Calculated properties

- ZrOHI [R-3m]: rVV10 lowest q = 0 optical phonon frequency ν_opt (minus sign if imaginary) 53.37 cm^-1
- Y2LiSb4 [P-4m2], in the unit cell of Y2ZnSb4: DFT-PBEsol phonon-limited basal-plane resistivity at room temperature 16.68 μΩ-cm, c-axis electron-phonon resistivity at room temperature 98.86 μΩ-cm, total EPC strength λ 0.449, electron mean free path at room temperature 8.173 nm
- MgInAlSeS3 [P1]: DFT-r2SCAN heat of formation -1.18 eV atom⁻¹
- Mg2Sc2Cu [I4/mmm]: DFT-PBEsol D(E) averaged from about 0.2 eV below to about 0.2 eV above E_F 0.880 states/eV per atom, G_H 29.14 GPa, E_Hill 74.66 GPa, second-order elastic constant C11 95.58 GPa, second-order elastic constant C12 37.45 GPa, second-order elastic constant C13 48.79 GPa